Simulation summary

crystal & system & method & remark & dissociation energy at 0 K [eV] \\
\hline
LuF$_{2}$⁺ → F⁺ + LuF in the gas phase & - & ωB97M-V//ωB97X-D3(BJ) & not checked against measurements & 16.13 \\
the gas-phase dissociation WBr5⁺ → WBr4⁺ + Br & - & ωB97M-V//ωB97X-D3(BJ) & not checked against measurements & 1.25 \\
gas-phase reaction TiH$_{2}$F$_{2}$⁻ → TiHF$_{2}$⁻ + H & - & ωB97M-V//ωB97X-D3(BJ) & not checked against measurements & 3.02 \\
the gas-phase dissociation ClNO2⁻ (much stretched) → ClNO + O⁻ & - & ωB97M-V//ωB97X-D3(BJ) & not checked against measurements & 4.10 \\
unimolecular decomposition TaHF⁻ → F⁻ + TaH in vacuum & - & ωB97M-V//ωB97X-D3(BJ) & not checked against measurements; includes a large, rough spin-orbit shift; a ground state's spin is unsure & 4.10 \\
the gas-phase dissociation Rh(Me-amd)(C2H4)2⁺ → Rh(Me-amd)(C2H4) + C2H4⁺ & Me-amd: N,N'-dimethylacetamidinato & ωB97M-V//ωB97X-D3(BJ) & not checked against measurements & 5.09 \\
gas-phase dissociation EtC≡CEt⁺ → CH3CH2CCCH2CH2⁺ (rearranged) + H & parent molecule: 3-hexyne & ωB97M-V//ωB97X-D3(BJ) & not checked against measurements & 1.81 \\
removal of one neutral fluorine atom from SiF$_{2}$BrI⁺ in vacuum to leave SiFBrI⁺ & - & ωB97M-V//ωB97X-D3(BJ) & not checked against measurements & 4.08 \\
gas-phase dissociation RhMe(CO)4⁺ → RhMe(CO)3⁺ + CO & - & ωB97M-V//ωB97X-D3(BJ) & not checked against measurements; far from the other functionals & 0.84 \\
BClBr⁺ → Cl⁺ + BBr in the gas phase & - & ωB97M-V//ωB97X-D3(BJ) & not checked against measurements & 9.37 \\
gas-phase dissociation TiCpCl2⁻ → TiCpCl + Cl⁻ & - & ωB97M-V//ωB97X-D3(BJ) & not checked against measurements & 2.34 \\
gas-phase reaction In(SH)$_{3}$⁻ → In(SH)$_{2}$⁻ + SH & - & ωB97M-V//ωB97X-D3(BJ) & not checked against measurements & 1.96 \\
gas-phase dissociation Sn(NHMe)(NEtMe)⁻ → Sn(NEtMe)⁻ + NHMe & - & ωB97M-V//ωB97X-D3(BJ) & not checked against measurements & 2.53 \\
gas-phase dissociation RhCp(cod)⁺ → RhCp + cod⁺ & cod: 1,5-cyclooctadiene & ωB97M-V//ωB97X-D3(BJ) & not checked against measurements & 5.41 \\
gas-phase dissociation MoCpMe(CO)3⁻ (rearranged) → MoMe(CO)3 + Cp⁻ & - & ωB97M-V//ωB97X-D3(BJ) & not checked against measurements & 3.20 \\
gas-phase reaction HfCl$_{3}$(NSi$_{2}$H$_{6}$)⁺ → HfCl$_{2}$(NSi$_{2}$H$_{6}$)⁺ (rearranged) + Cl & - & ωB97M-V//ωB97X-D3(BJ) & not checked against measurements & 2.04 \\
the gas-phase dissociation CHClI2⁻ (in loosely held pieces) → CHI2 + Cl⁻ & - & ωB97M-V//ωB97X-D3(BJ) & not checked against measurements & 1.07 \\
gas-phase fragmentation of precursor ion [InCl$_{3}$(PH$_{3}$)]⁻ (a loose complex) to product ion [InCl$_{2}$(PH$_{3}$)]⁻ by neutral loss of Cl & - & ωB97M-V//ωB97X-D3(BJ) & not checked against measurements & 2.78 \\
gas-phase dissociation AlMeEt⁻ → AlEt + CH3⁻ & - & ωB97M-V//ωB97X-D3(BJ) & not checked against measurements & 2.74 \\
gas-phase dissociation Ir(C5Me5)(CO)⁻ → Ir(C5Me5)⁻ + CO & - & ωB97M-V//ωB97X-D3(BJ) & not checked against measurements; far from the other functionals & 3.18 \\
the gas-phase dissociation SnH3(NHtBu)⁻ → SnH2(NHtBu) + H⁻ & - & ωB97M-V//ωB97X-D3(BJ) & not checked against measurements; the ion is at best metastable & 1.99 \\
the gas-phase dissociation Ru(cod)(CO)3⁻ (rearranged) → Ru(CO)3⁻ + cod & cod: 1,5-cyclooctadiene & ωB97M-V//ωB97X-D3(BJ) & not checked against measurements & 1.22 \\
the gas-phase dissociation MoOBr4⁻ → MoBr4 + O⁻ & - & ωB97M-V//ωB97X-D3(BJ) & not checked against measurements; unsure, as CCSD(T) disagrees & 7.53 \\
gas-phase reaction SiHClBr⁻ → SiClBr⁻ + H & - & ωB97M-V//ωB97X-D3(BJ) & not checked against measurements & 3.19 \\